Simulation summary

With LAK, we obtain for H_O in the TiN(001)/m-ZrO2(010)/TiN(001) stack (1.8 Å from the electrode's outer plane at interface 1, at a site bonded to 1 Ti + 2 Zr, 9.2×10¹³ per cm²) (remark: one site in one model; not checked against measurements) an E^f at EF of the metal electrode, vs. H2 and O2 molecules of 5.07 eV. With GGA-PBEsol, we obtain for randomly placed Ge atoms on Si sites in cubic NiSi2 in Fm-3m, cubic (2.9 per 100 lattice sites, or 4% of the Si sites) a minimum interatomic distance r_min for Ge-Ge pairs of 2.74 Å, a minimum interatomic distance r_min for Ge-Ni pairs of 2.38 Å, a minimum interatomic distance r_min for Ge-Si pairs of 2.69 Å, a minimum interatomic distance r_min for Ni-Ni pairs of 3.69 Å, a minimum interatomic distance r_min for Ni-Si pairs of 2.28 Å and a minimum interatomic distance r_min for Si-Si pairs of 2.64 Å. Calculations on the gas-phase reaction BEtCl2 → BHCl2 + C2H4 with PBE0-D3(BJ) (remark: the same calculation in ωB97M-V missed its lab check) yield a single-step barrier height in enthalpy at 298 K of 177.7 kJ/mol and a single-step entropy of the transition state relative to the reactants at 298 K and 1 bar of -15 J/(mol K). Calculations on the reaction Ti(N(CH3)2)2(NH)Cl* → Ti(N(CH3)2)2NCl* + H* on N/Ti-terminated TiN(100) with harmonic transition-state theory on RPBE//rev-vdW-DF2 yield a log10 k_fwd (s⁻¹) at 200 °C of -3.7, a log10 k_fwd (s⁻¹) at 300 °C of -0.8, a log10 k_fwd (s⁻¹) at 400 °C of 1.2 and a log10 kb (s⁻¹ per site, unit coverages) at 300 °C of 5.6. Calculations on a C atom (in C5HF6O2; bonded to 3 F and C; one of 2 alike) of reacted hexafluoroacetylacetone (enol) (split into C5HF6O2 (on Zr) and H (on O)) on bare monoclinic ZrO2(-111) (coverage 0.75 per nm²) with r2SCAN ΔSCF on r2SCAN+rVV10 geometries (remark: its lab check passed, but had no case like this; other products may be lower) yield a BE(C 1s) relative to E_vac of the surface prior to adsorption (single-line experimental calibration) of 297.73 eV. With r²SCAN, we obtain for an O atom (of a hydroxyl; neighbours Ga at 1.97 Å (which has 5 O), Ga at 1.99 Å (5 O), Zn at 2.37 Å (5 O); H at 0.990 Å; 0.99 Å from the defect) at interstitial H (charge +1; as a hydroxyl; nearest metals Ga at 2.3 Å, Ga at 2.5 Å, Ga at 2.5 Å, In at 2.6 Å and Zn at 3.0 Å) in amorphous In-Ga-Zn oxide (In:Ga:Zn = 2:2:1) (remark: such values missed their lab check; a learned potential made the glass) a C_Q(¹⁷O) of -5.05 MHz and a η (EFG) of 0.41. With CCSD(T)//ωB97X-D3(BJ), we obtain for the gas-phase electron-impact dissociative ionization Sr(O2CH)2 + e⁻ → O2CH⁺ (rearranged) + Sr(O2CH) + 2e⁻ (remark: not checked against measurements) a thermochemical threshold Eth(0 K) of 13.16 eV. Calculations on Sn_{Al} in zinc-blende AlP in F-43m, cubic (charge +1) with HSE yield an onsite force constant Φii of the tin atom along any direction of 13.1 eV/Å². Calculations on wurtzite GaN with Mg on 12.5% of the cation sites and Hf on 12.5% of the cation sites (stress-free, one quasi-random Ga36Mg6Hf6N48 cell) with r²SCAN (remark: not checked against measurements) yield a thickness-mode electromechanical coupling coefficient kt² of 6.3 %. With HSE06 on r2SCAN geometries, we obtain for an In atom (bonded to 6 O; 2.81 Å from the defect) at an O vacancy holding two H (charge +2; as one H on metal and a hydroxyl; the missing O was bonded to 2 In and 2 Zn; nearest metals Zn at 1.8 Å, Zn at 2.3 Å, In at 2.5 Å, In at 2.6 Å and Zn at 2.8 Å) in amorphous In-Zn oxide (In:Zn = 1:3) (remark: such values missed their lab check, which had only other elements; a learned potential made the glass) a quadrupole coupling constant C_Q of ¹¹⁵In of -208 MHz. Calculations on the Al vacancy on Al/Sc-terminated L12 Al3Sc(211) (ideal cut, lowest-energy termination) with PBEsol + transition-state theory with r2SCAN vibrations (remark: the same calculation in r2SCAN missed its lab check on pure metals' adatoms; a lower path may exist) yield a log10 D_defect (cm²/s) at 300 °C, ⊥ [01-1] of -21.2, a log₁₀ δD (surface mass transport, cm³/s, 100 °C, across [01-1], stoichiometric) of -50.0, a log₁₀ δD (surface mass transport, cm³/s, 300 °C, across [01-1], stoichiometric) of -35.3 and a log₁₀ δD (surface mass transport, cm³/s, 400 °C, across [01-1], stoichiometric) of -31.2. Calculations on (001)-oriented polar orthorhombic Hf0.5Zr0.5O2 (space group Pca2_1) between short-circuited (110)-oriented molybdenum electrodes (8 cation planes thick, ordered alloy, bcc Mo strained to fit the film, abrupt single-domain model, polarization counted from cubic fluorite, with 1/2 O added and 1/2 H added for each outermost cation at its top interface, polarized away from the top interface) with HSE06 band edges on the r2SCAN+rVV10 line-up (remark: this method missed its lab check) yield a Schottky barrier for electrons ΦBn (P away from the contact) of 2.24 eV, an electron barrier height for polarization directed toward the interface of 1.84 eV, a Schottky barrier for holes ΦBp (P away from the contact) of 3.51 eV and a hole injection barrier at the electrode to which the polarization points of 3.92 eV. With r²SCAN, we obtain for a Si dangling bond (backed by one Ge, one O and one Si) near the interface of HfO2/SiO2 on Si0.75Ge0.25(001) strained to Si (0.6 Å into the Si0.75Ge0.25 from interface 1, the upper (001) face of Si0.75Ge0.25 against SiO2, total charge 0, reaction: Si• + HF → Si-F + H) (remark: one path at one site in one model; the released atom ends up bonded, not free; the reactants have a lower arrangement; not checked against measurements) an energy change from the isolated neutral dangling bond and gaseous HF to the initial state of -0.21 eV. With LDA, we obtain for sphalerite-structure AlN:In (41.7 at.% of cations) (stress-free, one quasi-random Al28In20N48 cell) (remark: not checked against measurements) an energy relative to the wurtzite phase of 4.2 meV per formula unit. Calculations on the gas-phase dissociation Zr(MeCp)2Me(OMe)⁻ → Zr(MeCp)2Me⁻ + OCH3 with ωB97M-V//ωB97X-D3(BJ) (remark: not checked against measurements; a ground state's spin is unsure; the ion is at best metastable) yield a ΔE of dissociation at 0 K of 4.10 eV. With ωB97M-V/SMD//B3LYP-D4, we obtain for the reaction intermediate for cleavage of the Al–O bond in Al(OH)2(H2O)-OAl(OH)2(H2O) (Al2O3 cluster model) by HCl in aqueous solution (3 further explicit waters, etchant at 1 mol/L, its parts already together, a path on which the metal first binds the new group; at this point: with the bond whole and a new group other than water on the metal) a Wiberg bond order (WBO) of the aluminum–oxygen bond to the leaving group of 0.38, an intrinsic atomic orbital (IAO) charge on the Al center of 1.34 e, a leaving-oxygen IAO charge of -0.89 e and a WBI(Al–Cl, new bond) of 0.61.